Computed values

Formula & Space group & Case & Functional & Remark & Result \\
\hline
Ru₂CoNi₂Al₅(110) & P4/mmm & 4.2 Å thick film & r2SCAN meta-GGA & - & γ_surf 2.23 J m-2 \\
BaFeO₆I & P312 & neutral point defect Iᵢ, 27-atom host supercell & r2SCAN meta-GGA & not the ground state & maximum host-atom displacement 0.515 Å \\
TiV₂C₂(010) & Immm & 6.0 Å thick film & HISS & - & calculated band gap 0.00 eV \\
MgYAg₆ & C2/m & point defect Pb_Ag (next to 8 Ag, 3 Mg and 1 Y), x_Pb = 4.17% & DFT (PBEsol) & - & D(E) averaged from about 0.4 eV below to about 0.4 eV above EF 0.363 states/eV per atom \\
CaCu₂SiS₄ & I4̄2m & point defect Co_Cu, on 1 of 8 sublattice sites & r2SCAN meta-GGA & - & net spin magnetic moment per cell 2 μ_B; largest atomic spin magnetic moment 1.815 μ_B \\
Cu₃AsS₄ & P4̄3m & point defect Sn_Cu, on 1 of 12 sublattice sites & r2SCAN meta-GGA & - & a-axis length 5.353 Å; mean distance between the dopant and its 4 nearest neighbours 2.420 Å; relative change in volume per atom 5.454 % \\
CmPd₃(111) & Pm3̄m & 4.7 Å thick film & HSE06 hybrid DFT & not the ground state & magnetic moment 1.78 Bohr magnetons per atom \\
GaAl₇P₇As & Cm & neutral point defect Liᵢ, 32 atoms per supercell, pure elements as reference & r2SCAN meta-GGA & - & formation energy E_f 0.53 eV \\
ScBiO₃ & P1̄ & neutral point defect Sc_Bi, 30-atom host supercell & r2SCAN meta-GGA & doubtful: the cells may differ in a second way, such as a distortion that only some of them made, so their differences needn't come from the stated change & median optical transition energy 6.886 eV \\
GaAl4P2As3 & R3m & - & PET-OMAD-S (machine-learned potential) & - & lowest zone-centre optic mode frequency (negative when imaginary) 46.56 cm^-1 \\
HfTaSi & P4/nmm & - & SCAN+rVV10 & - & V/N 17.4 Å³/atom \\
CoNi₃Cu₂(110) & P4mm & 3.5 Å thick film & GAM & doubtful: it includes the strain energy of another functional's geometry & γ_surf 1.99 J m-2 \\